DFT results

In_{Zn} in stannite Cu₂ZnSiS₄ (1 in 4) was studied in HSE06 hybrid DFT, where its calculated maximum gap around the Fermi energy equals 1.190 eV and its calculated energy of the lowest unoccupied state relative to the highest occupied state equals 0.000 eV. When undoped Cu2ZnSiS4 (α, orthorhombic) is measured, the band gap is 3.04 eV.